Simulation summary

| crystal | system | theory | remark | built-in voltage (Φ<sub>Bn</sub>,top − Φ<sub>Bn</sub>,bottom)/q at D = 0 [V] |
|---|---|---|---|---|
| (001)-oriented polar orthorhombic Hf<sub>0.5</sub>Zr<sub>0.5</sub>O<sub>2</sub> (space group Pca2_1) between short-circuited titanium-terminated TiN(111) electrodes | 8 cation planes thick, ordered alloy, rock-salt TiN strained to fit the film, abrupt single-domain model, polarization counted from cubic fluorite, with Nb in place of the metal of the electrode's first plane at its top interface | PBEsol on r²SCAN+rVV10 geometries | not checked against measurements; such voltages were far off in lab checks, mostly with the wrong sign | 0.62 |
| orthorhombic (Pca2_1) Hf<sub>0.5</sub>Zr<sub>0.5</sub>O<sub>2</sub>(001) ferroelectric capacitor with W(110) electrodes at zero bias | 8 cation planes thick, ordered alloy, bcc W strained to fit the film, abrupt single-domain model, polarization counted from cubic fluorite, with Ti in place of all the outermost cations at its top interface | r²SCAN+rVV10 | not checked against measurements; such voltages were far off in lab checks, mostly with the wrong sign | 0.15 |